cubic W [Im-3m], substitutional Ir on the W site at the 1/2⟨111⟩ edge dislocation, Burgers vector 1/2⟨111⟩, line along ⟨112⟩, glide plane (110), one defect per 7.7 Å of line / PBEsol / nearest-neighbor distance of Ir at the dislocation core 2.5 Å / Loewdin partial charge of the iridium atom at the dislocation core 0.30 e / core-centre distance of the minimum-energy site 1.0 Å / excess Voronoi volume of its most stable site in the clean dislocation core -2.8 %
excess Ir atom in non-crystalline SiO2, charge +2, mean over cells' lowest sites / r2SCAN (remark: this method missed its lab check; a learned potential made the glass) / NN distance around Ir 1.99 Å
one Ir interstitial in FSG (SiOF) with 7% F, charge +1, mean over cells' lowest sites / r2SCAN (remark: this method missed its lab check; the glass is a bond-switching model) / NN distance around Ir 2.10 Å
excess Ir atom in non-crystalline HfO2, charge -1, mean over cells' lowest sites / r2SCAN (remark: this method missed its lab check; a learned potential made the glass) / NN distance around Ir 2.02 Å
Ru [P63/mmc], Ir on Ru's site at the prismatic ⟨a⟩ edge dislocation, Burgers vector 1/3⟨11-20⟩, line along [0001], glide plane (1-100), one defect per 8.5 Å of line / PBEsol / nearest-neighbor distance of Ir at the dislocation core 2.67 Å / Loewdin partial charge of the iridium atom at the dislocation core 0.23 e / core-centre distance of the minimum-energy site 4.2 Å / excess Voronoi volume of its most stable site in the clean dislocation core 10.6 %